1. 2-atom Co cluster on Ge(100)-(2×1):H with one H on each dimer atom, lowest-energy isomer located, incl. any surface reaction: DFT (PBEsol) (remark: the same calculation in r2SCAN+rVV10 missed its lab check; it reacts with the surface, and a lower structure may well be missing) energy per atom relative to the bulk metal 1.67 eV, binding energy per atom against free atoms (positive if bound) 4.15 eV
2. grain boundary self-diffusion along the (101̄3)[12̄10] symmetric tilt boundary in hcp Ru: RPBE (remark: the same calculation in r2SCAN missed its lab check) migration barrier of the Ru vacancy (along [1-210]) 0.88 eV, migration barrier of the Ru vacancy (along [30-3-2]) 2.44 eV, migration barrier of the Ru self-interstitial (along [1-210]) 0.74 eV, migration barrier of the Ru self-interstitial (along [30-3-2]) 3.07 eV
3. MgZn₇Se₈ (F4̄3m), substitutional Ta impurity at the Zn site (Ta(Zn)), ordered-alloy cell, site 4b, Se coordination number 4, mean interatomic distance to these Se atoms 2.47 Å: DD-RSH-CAM emission width at 300 K (electron capture at charge +2) 0.31 eV
4. Ti substituting for Al at the Σ5 (210)[001] symmetric tilt grain boundary in NiAl with the CsCl structure, one segregated atom for every 0.73 nm² of boundary: DFT (r2SCAN) (remark: not checked against measurements; the host has moments that may be an artifact) Rice-Wang change in the work of separation per solute atom (negative if embrittling) (solute left where the cleavage finds it) 0.67 eV, change in the work of separation per area (solute left where the cleavage finds it) 0.15 J/m², free-surface segregation energy from a substitutional site in bulk NiAl (negative if bound) (solute left where the cleavage finds it) 0.00 eV